Calculated properties

HSE06 run on Cs2ZrBr5I (I4mm), Ba substituting for Cs, 1 in 8 finished: theoretical widest band gap in the vicinity of the Fermi level = 2.920 eV, total spin moment ms of the cell = 1 μ_B, largest on-site spin moment = 0.291 μ_B
MS-PBEl run on ZrVMn4 (No. 216) (remark: doubtful) finished: DOS within ~0.4 eV of EF = 0.951 states/eV per atom, spin polarization near the Fermi level = 15.15 %, largest on-site spin moment = 2.082 μ_B
HSE12s run on PdPbF6 (R-3m), (11-20) surface, 7.3 Å film finished: electron affinity (EA) = 6.55 eV
PBEsol run on Fe2Pt4Ni3 (C2/m) finished: average nearest-neighbor distance around Fe (CN = 12) = 2.629 angstrom
r2SCAN run on tantalum (Ta) (No. 229), (001)-oriented surface, slab thickness = 4.9 Å finished: DOS within ~0.2 eV of EF = 0.740 states/eV per atom
r2SCAN run on LaRhIn2 (No. 63), iron on the rhodium site (Fe_{Rh}), substituted fraction x = 1/8 finished: DOS within ~0.4 eV of EF = 0.428 states/eV per atom
r2SCAN+SOC run on V3W3N4 (No. 99) finished: DOS within ~0.2 eV of EF = 0.436 states/eV per atom
LDA run on Sc8GeAs5 (No. 82), neutral vacant scandium site (Va_{Sc}) (site 2 of 2), supercell of 28 atoms finished: DOS within ~0.4 eV of EF = 0.769 states/eV per atom